Simulation summary

tetragonal VFePt6 (space group P4/mmm) by r2SCAN -> bare plasma frequency ω_pl 3.98 eV, v_F,rms 3.60 ×10⁵ m/s, electrical resistivity times electron MFP 12.1 ×10⁻¹⁶ Ω m², lowest plasma frequency ω_p 3.11 eV, Drude plasma energy (maximum over directions) 4.36 eV, resistivity scaling figure of merit ρλ for the best axis 10.4 ×10⁻¹⁶ Ω m²
tetragonal Sr2FeVO6 (space group P4/mmm) by r²SCAN+U -> bare plasma frequency ω_pl 1.99 eV, v_F,rms 4.12 ×10⁵ m/s, electrical resistivity times electron MFP 51.3 ×10⁻¹⁶ Ω m², lowest plasma frequency ω_p 0.10 eV, Drude plasma energy (maximum over directions) 2.44 eV, resistivity scaling figure of merit ρλ for the best axis 34.2 ×10⁻¹⁶ Ω m²
RhIrSi (space group F-43m) by r2SCAN -> bare plasma frequency ω_pl 8.41 eV, v_F,rms 7.23 ×10⁵ m/s, electrical resistivity times electron MFP 5.75 ×10⁻¹⁶ Ω m²
tetragonal Ru5Ga4Ge (space group P4/mmm) by r2SCAN -> bare plasma frequency ω_pl 6.50 eV, v_F,rms 5.29 ×10⁵ m/s, electrical resistivity times electron MFP 7.59 ×10⁻¹⁶ Ω m², lowest plasma frequency ω_p 6.08 eV, Drude plasma energy (maximum over directions) 6.70 eV, resistivity scaling figure of merit ρλ for the best axis 6.91 ×10⁻¹⁶ Ω m²
tetragonal ordered Ba0.2Sr0.8NbO3 (space group P4/mmm) by r2SCAN -> bare plasma frequency ω_pl 4.67 eV, v_F,rms 6.78 ×10⁵ m/s, electrical resistivity times electron MFP 15.5 ×10⁻¹⁶ Ω m², lowest plasma frequency ω_p 4.49 eV, Drude plasma energy (maximum over directions) 4.75 eV, resistivity scaling figure of merit ρλ for the best axis 14.6 ×10⁻¹⁶ Ω m²
tetragonal Sr2Ag4Zn3In (space group P-4m2) by r2SCAN -> bare plasma frequency ω_pl 5.17 eV, v_F,rms 6.94 ×10⁵ m/s, electrical resistivity times electron MFP 14.0 ×10⁻¹⁶ Ω m², lowest plasma frequency ω_p 4.35 eV, Drude plasma energy (maximum over directions) 5.54 eV, resistivity scaling figure of merit ρλ for the best axis 12.0 ×10⁻¹⁶ Ω m²
tetragonal Zr5SnSi2 (space group I4/mcm) by r2SCAN -> bare plasma frequency ω_pl 2.24 eV, v_F,rms 2.28 ×10⁵ m/s, electrical resistivity times electron MFP 24.0 ×10⁻¹⁶ Ω m², lowest plasma frequency ω_p 2.17 eV, Drude plasma energy (maximum over directions) 2.36 eV, resistivity scaling figure of merit ρλ for the best axis 20.4 ×10⁻¹⁶ Ω m²
SrAu9Zn3 (space group C2/m) by r2SCAN -> bare plasma frequency ω_pl 5.54 eV, v_F,rms 8.70 ×10⁵ m/s, electrical resistivity times electron MFP 14.7 ×10⁻¹⁶ Ω m², lowest plasma frequency ω_p 5.22 eV, Drude plasma energy (maximum over directions) 5.71 eV, resistivity scaling figure of merit ρλ for the best axis 13.5 ×10⁻¹⁶ Ω m²
rhombohedral La2PS (space group R-3m) by r²SCAN+rVV10 -> bare plasma frequency ω_pl 4.37 eV, v_F,rms 7.35 ×10⁵ m/s, electrical resistivity times electron MFP 19.5 ×10⁻¹⁶ Ω m², lowest plasma frequency ω_p 4.29 eV, Drude plasma energy (maximum over directions) 4.52 eV, resistivity scaling figure of merit ρλ for the best axis 18.1 ×10⁻¹⁶ Ω m²
Ba3Ag9Ga2 (space group Immm) by r2SCAN -> bare plasma frequency ω_pl 3.41 eV, v_F,rms 4.71 ×10⁵ m/s, electrical resistivity times electron MFP 21.6 ×10⁻¹⁶ Ω m², lowest plasma frequency ω_p 3.09 eV, Drude plasma energy (maximum over directions) 3.88 eV, resistivity scaling figure of merit ρλ for the best axis 17.6 ×10⁻¹⁶ Ω m²
tetragonal BaRu4Sn6 (space group I-42m) by r2SCAN -> bare plasma frequency ω_pl 1.05 eV, v_F,rms 1.39 ×10⁵ m/s, electrical resistivity times electron MFP 69.8 ×10⁻¹⁶ Ω m², lowest plasma frequency ω_p 0.90 eV, Drude plasma energy (maximum over directions) 1.31 eV, resistivity scaling figure of merit ρλ for the best axis 47.0 ×10⁻¹⁶ Ω m²
cubic BaPd3S4 (space group Pm-3n) by r2SCAN -> bare plasma frequency ω_pl 1.18 eV, v_F,rms 2.87 ×10⁵ m/s, electrical resistivity times electron MFP 110 ×10⁻¹⁶ Ω m²
orthorhombic Sr2Au3Sn (space group Imm2) by r2SCAN -> bare plasma frequency ω_pl 3.98 eV, v_F,rms 5.59 ×10⁵ m/s, electrical resistivity times electron MFP 19.5 ×10⁻¹⁶ Ω m², lowest plasma frequency ω_p 3.57 eV, Drude plasma energy (maximum over directions) 4.25 eV, resistivity scaling figure of merit ρλ for the best axis 17.2 ×10⁻¹⁶ Ω m²
BaLa3Ru (space group Amm2) by r2SCAN -> bare plasma frequency ω_pl 1.89 eV, v_F,rms 2.60 ×10⁵ m/s, electrical resistivity times electron MFP 39.5 ×10⁻¹⁶ Ω m², lowest plasma frequency ω_p 1.76 eV, Drude plasma energy (maximum over directions) 2.06 eV, resistivity scaling figure of merit ρλ for the best axis 33.3 ×10⁻¹⁶ Ω m²
monoclinic BaMg3Pt2 (space group C2/m) by r2SCAN -> bare plasma frequency ω_pl 2.95 eV, v_F,rms 4.39 ×10⁵ m/s, electrical resistivity times electron MFP 26.6 ×10⁻¹⁶ Ω m², lowest plasma frequency ω_p 2.56 eV, Drude plasma energy (maximum over directions) 3.36 eV, resistivity scaling figure of merit ρλ for the best axis 21.4 ×10⁻¹⁶ Ω m²
tetragonal MgPt7Ge2 (space group I4/mmm) by r2SCAN -> bare plasma frequency ω_pl 3.84 eV, v_F,rms 4.26 ×10⁵ m/s, electrical resistivity times electron MFP 16.5 ×10⁻¹⁶ Ω m², lowest plasma frequency ω_p 3.60 eV, Drude plasma energy (maximum over directions) 3.95 eV, resistivity scaling figure of merit ρλ for the best axis 16.2 ×10⁻¹⁶ Ω m²